DFT results

Compound  Symmetry  Case  Theory  Remark  Result
electron-induced heterolytic cleavage C2H5 → CH3CH⁺ + H⁻ with isomerization of the cation in the gas phase  -  parent molecule: ethyl radical  r2SCAN-D4//ωB97X-D3(BJ)  not checked against measurements  thermodynamic threshold energy at 0 K 11.25 eV
baddeleyite (zirconium oxide)  -  substitutional gallium impurity at the zirconium site, minimum-energy configuration at every charge state  DD-r2SCAN  not checked against measurements  lowest diagonal component of the elastic dipole tensor in its principal axes, for charge state -1 and a Fermi level at the valence band edge (positive if it swells the crystal) -10.9 eV; middle principal elastic dipole moment at charge -1, Fermi level at VBM (sign convention: positive expands the crystal) -2.1 eV; largest principal elastic dipole component, q = -1, Fermi level referenced to and set at the VBM (positive sign for lattice dilation) 1.4 eV
gaseous PO⁻  -  triplet, anion of: phosphorus monoxide  ωB97M-V//ωB97X-D3(BJ)  the singlet is spin-contaminated, so the true gap is probably about twice this  ΔE_elec(singlet − triplet) 0.27 eV
wurtzite gallium(III) nitride  P63mc, No. 186  hydrogen in an interstitial position, charge state -1, C_3v symmetry  RPBE at r2SCAN's lattice  -  average H–Ga bond length over 3 bonds to the defect H 1.841 Å